one adsorbed Mo atom on an W(100) substrate by r²SCAN+rVV10 (remark: the slab's magnetism may be an artefact) => shortest distance to an W atom at the most stable adsorption site 2.54 Å, height h at the preferred adsorption site, above the top atom of the clean surface 1.43 Å, Bader charge at the lowest-energy site -0.31 e, size of the adatom's Hirshfeld spin moment at its lowest-energy binding site 0.01 μ_B